Within transition-state theory on PBEsol, a single Au adatom on Rh(111) with both in-plane lattice constants reduced by 1.5% (remark: not checked against measurements) is found to have an adatom hop rate per path along the easy diffusion direction at 25 °C of 7.1e+09 s⁻¹ and an adatom hop rate per path along the easy diffusion direction at 100 °C of 2e+10 s⁻¹.
Within PBEsol (partly with r2SCAN force constants) + T-matrix and Boltzmann transport, Ga on the Be site in α-BeO (charge -1, no free-carrier scattering, 1e20 defects/cm³) (remark: the same calculation in r2SCAN missed its lab check on dopants that give free carriers; the defect's scattering is probably a little low) is found to have a mean inverse phonon lifetime at 3 THz from defect-induced force-constant changes alone of 8.2 ns⁻¹, a mean inverse phonon lifetime at 4 THz from defect-induced force-constant changes alone of 77 ns⁻¹, a mean inverse phonon lifetime at 6 THz from defect-induced force-constant changes alone of 160 ns⁻¹, a mean inverse phonon lifetime at 8 THz from defect-induced force-constant changes alone of 160 ns⁻¹, a mean inverse phonon lifetime at 12 THz from defect-induced force-constant changes alone of 160 ns⁻¹ and a mean inverse phonon lifetime at 16 THz from defect-induced force-constant changes alone of 200 ns⁻¹.